Computed values

Q: What does transition-state theory on r²SCAN+rVV10 give for the etch step (*O)3SiCl + HF(g) + HF(g) → (*O)2SiClF + *OH + HF(g) (HF breaking the Si-O back bond, with a second HF as the proton's relay) on α-cristobalite SiO2(101) with 4.9 Cl per nm² (1.63 nm² cell) (remark: this method missed its lab check on barriers; the products lie above the transition state)?
A: The decadic logarithm of the barrier-crossing rate constant in s⁻¹ from the adsorbed state at 25 °C is -5.4, the decadic logarithm of the barrier-crossing rate constant in s⁻¹ from the adsorbed state at 250 °C is 1.9 and the decadic logarithm of the barrier-crossing rate constant in s⁻¹ from the adsorbed state at 600 °C is 5.7.